{"compound": "cubic SnZrSrBaO6", "space_group": "F-43m, no. 216", "system": "carriers: electrons", "method": "HSE06", "HSE06 electron effective mass along the lightest direction [m_0]": 0.40, "HSE06 electron effective mass along the heaviest direction [m_0]": 0.40, "assured electron density-of-states effective mass (HSE06) [m_0]": 0.39, "n-type Fermi surface complexity factor Nv*K* from HSE06": 1.1, "assured Nv*K* for electrons (HSE06)": 1, "minimum vertical separation between the two lowest conduction bands near the CBM (HSE06) [eV]": 0.14}
{"compound": "orthorhombic BiSrLi", "space_group": "Pnma, no. 62", "system": "carriers: both", "method": "HSE06", "HSE06 electron effective mass along the lightest direction [m_0]": 0.20, "HSE06 electron effective mass along the heaviest direction [m_0]": 0.97, "assured electron density-of-states effective mass (HSE06) [m_0]": 0.66, "n-type Fermi surface complexity factor Nv*K* from HSE06": 2.3, "assured Nv*K* for electrons (HSE06)": 2.1, "minimum vertical separation between the two lowest conduction bands near the CBM (HSE06) [eV]": 0.00}
{"compound": "orthorhombic Sn7Ti3O20", "space_group": "Cmmm, no. 65", "system": "carriers: electrons", "method": "HSE06", "HSE06 electron effective mass along the lightest direction [m_0]": 1.35, "HSE06 electron effective mass along the heaviest direction [m_0]": 2.22, "assured electron density-of-states effective mass (HSE06) [m_0]": 1.52, "n-type Fermi surface complexity factor Nv*K* from HSE06": 0.9, "assured Nv*K* for electrons (HSE06)": 0.8, "minimum vertical separation between the two lowest conduction bands near the CBM (HSE06) [eV]": 0.23}
{"compound": "rhombohedral BiAgP2Se6", "space_group": "R-3, no. 148", "system": "carriers: electrons", "method": "HSE06", "HSE06 electron effective mass along the lightest direction [m_0]": 0.81, "HSE06 electron effective mass along the heaviest direction [m_0]": 9.42, "assured electron density-of-states effective mass (HSE06) [m_0]": 0.61, "n-type Fermi surface complexity factor Nv*K* from HSE06": 2.8, "assured Nv*K* for electrons (HSE06)": 1, "minimum vertical separation between the two lowest conduction bands near the CBM (HSE06) [eV]": 0.14}